First-principles data

We ran r2SCAN+rVV10 on Ba4HgBi2 [I4/mcm, No. 140] and found that its E_f is -0.83 eV/atom.
When ZnPt(CN)4 [Pccm, No. 49] is calculated with r²SCAN, the E_f is 0.09 eV/atom.
We ran PBEsol on LiBiSb2 [P-3m1, No. 164] and found that its E_f is -0.14 eV/atom.
When AgHgNO3 [P21/m, No. 11] is calculated with HSE06+D3, the E_f is -0.14 eV/atom.
We ran r²SCAN on Ti3NiH [P42/mmc, No. 131] and found that its E_f is -0.23 eV/atom.
When Nb3P2Te2 [R-3m, No. 166] is calculated with r2SCAN+rVV10, the E_f is -0.69 eV/atom.
We ran r2SCAN+rVV10 on NaLi4Sb4 [Immm, No. 71] and found that its E_f is -0.47 eV/atom.
We ran r²SCAN on ThAu2Al2 [I4/mmm, No. 139] and found that its E_f is -0.74 eV/atom.
When Mn2RuRh [Fm-3m, No. 225] is calculated with r²SCAN, the E_f is -0.25 eV/atom.
When NiAs-type LaI is calculated with r2SCAN+rVV10, the E_f is -1.29 eV/atom.
We ran rev-vdW-DF2 on Hf4SbTe3 [P-6m2, No. 187] and found that its E_f is -0.63 eV/atom.
We ran r²SCAN on YRu3Si2 [P6/mmm, No. 191] and found that its E_f is -0.70 eV/atom.
When K2LiVO4 [I-4, No. 82] is calculated with r²SCAN, the E_f is -2.42 eV/atom.
We ran r²SCAN on Ba5Tl5Pb [P-6m2, No. 187] and found that its E_f is -0.51 eV/atom.
When Li8BaZn [R-3m] is calculated with r²SCAN, the E_f is 0.01 eV/atom.
We ran r²SCAN on KAl(CN2)2 [I41/acd, No. 142] and found that its E_f is -0.62 eV/atom.
We ran r²SCAN on Ti2CuSb3 [P-4m2, No. 115] and found that its E_f is -0.33 eV/atom.
When 2H-BaNiO3 [P63/mmc] is calculated with r2SCAN+rVV10, the E_f is -2.02 eV/atom.
We ran r²SCAN on goethite (FeO(OH)) [Pnma, No. 62] and found that its E_f is -1.45 eV/atom. Experiment gives it a formation enthalpy of -559.33 kJ/mol (goethite, 298.15 K).
When rock-salt SnS [Fm-3m] is calculated with vdW-DF3-opt2, the E_f is -0.50 eV/atom. In the lab, SnS (Pnma) shows a formation enthalpy of -24 kcal/mol (298 K).
We ran r2SCAN+rVV10 on LuAlF6 [R-3, No. 148] and found that its E_f is -4.13 eV/atom.
When ScPt2Zn [Fm-3m] is calculated with r²SCAN, the E_f is -0.99 eV/atom.
We ran r²SCAN on AcAlSi [I41md, No. 109] and found that its E_f is -0.64 eV/atom.
When Zn2F5 [Cmmm] is calculated with r2SCAN+rVV10, the E_f is -2.19 eV/atom.
When LiMoO3F [C2/m, No. 12] is calculated with HSE06, the E_f is -2.27 eV/atom.
We ran r2SCAN+rVV10 on Cs4Ag3AuI8 [Pm, No. 6] and found that its E_f is -0.98 eV/atom.
We ran r2SCAN+rVV10 on In5Sn2 [R-3m] and found that its E_f is 0.06 eV/atom.
When MoFeP2 [P63/mmc] (no spin) is calculated with r²SCAN, the E_f is -0.48 eV/atom.
When Tl2GeF6 [R3, No. 146] is calculated with r²SCAN, the E_f is -2.41 eV/atom.
We ran PBE on BaSi3 [P63/mmc, No. 194] and found that its E_f is -0.23 eV/atom.
We ran r²SCAN on LiMgPtIn [F-43m, No. 216] and found that its E_f is -0.70 eV/atom.
We ran r²SCAN on KHoIn7 [P4/mmm, No. 123] and found that its E_f is -0.31 eV/atom.